First-principles data

compound; system; functional; remark; result
amorphous SiO2 with 4.1 OH per nm²; "reaction [C7H5O2]* + Ru(EtCp)2 → EtCp* + [C7H5O2]Ru(EtCp) (Ru(EtCp)2 = bis(ethylcyclopentadienyl)ruthenium) at a full inhibitor layer of benzoic acid (bound by PhCOOH + OH* → C7H5O2* + H2O; 3.4 per nm²), 1.45 nm² cell"; optB88-vdW//r2SCAN+rVV10; "not checked against measurements; from a constrained structure, not a true saddle; one patch of a glass that a learned potential made; the slab has a lower form"; "transition-state energy (relative to the separated reactants) 4.32 eV; activation barrier (from the adsorbed state) 5.42 eV"
amorphous HfO2 with a surface F density of 6.7 nm⁻²; "reaction [C6H6N]H* + Ru(EtCp)2 → [C6H6N]Ru(EtCp)* + EtCpH (Ru(EtCp)2 = bis(ethylcyclopentadienyl)ruthenium) at a full inhibitor layer of aniline (bound by aniline → aniline*; 3.3 per nm²), less one molecule per cell,, 1.19 nm² cell"; HSE06-D3(BJ)//r2SCAN+rVV10; "not checked against measurements; an unconfirmed saddle; one patch of a glass that a learned potential made; other bonds change too; the slab has a lower form"; "transition-state energy (relative to the separated reactants) 2.22 eV; activation barrier (from the adsorbed state) 3.44 eV"
Ru(0001) (clean surface); "reaction Ru(EtCp)2 → C14H17Ru* + H* (by C-H scission; Ru(EtCp)2 = bis(ethylcyclopentadienyl)ruthenium) at a full inhibitor layer of octylphosphonic acid (bound by OctPO3H2 → PC8H18O3* + ½ H2; 5.7 per nm²), less one molecule per cell,, 1.57 nm² cell"; r2SCAN+rVV10; "not checked against measurements; from a constrained structure, not a true saddle; the reference layer relaxed to a lower form"; "transition-state energy (relative to the separated reactants) 2.79 eV; activation barrier (from the adsorbed state) 3.41 eV; shift of the transition-state energy by the inhibitor (inhibited less uninhibited surface, each at its best site) 5.08 eV"
Cu(111) (clean surface); "reaction [C4H9S]* + SiH3(NSi2H6) → NSi2H6* + [C4H9S]SiH3 at a full inhibitor layer of butanethiol (bound by BuSH → C4H9S* + ½ H2; 6.1 per nm²), less one molecule per cell,, 1.48 nm² cell"; r2SCAN+rVV10; "not checked against measurements; an unconfirmed saddle; other bonds change too"; "transition-state energy (relative to the separated reactants) 1.55 eV; activation barrier (from the adsorbed state) 2.02 eV"
bare TiN(100) slab; "reaction RuCpEt(CO)2 → Ru(C5H5)Et(CO)* + CO* (RuCpEt(CO)2 = dicarbonyl(cyclopentadienyl)(ethyl)ruthenium) at a full inhibitor layer of butanethiol (bound by BuSH → C4H9S* + ½ H2; 5.6 per nm²), 1.78 nm² cell"; optB88-vdW//r2SCAN+rVV10; "not checked against measurements; a structure isn't fully relaxed; from a constrained structure, not a true saddle; other bonds change too; the reference layer relaxed to a lower form"; "transition-state energy (relative to the separated reactants) 5.18 eV; shift of the transition-state energy by the inhibitor (inhibited less uninhibited surface, each at its best site) 5.68 eV"
W(110) (clean surface); "reaction Hf(NMe2)4 → Hf(NMe2)3* + NMe2* (Hf(NMe2)4 = tetrakis(dimethylamido)hafnium) at a full inhibitor layer of imidazole (bound by imidazole → C3H3N2* + ½ H2; 6.1 per nm²), less one molecule per cell,, 1.48 nm² cell"; optB88-vdW//r2SCAN+rVV10; "not checked against measurements; the inhibitors move aside, over an unknown barrier"; "transition-state energy (relative to the separated reactants) 1.90 eV; activation barrier (from the adsorbed state) 3.18 eV; shift of the transition-state energy by the inhibitor (inhibited less uninhibited surface, each at its best site) 4.86 eV; reaction energy (from the separated reactants to the adsorbed products) 1.52 eV"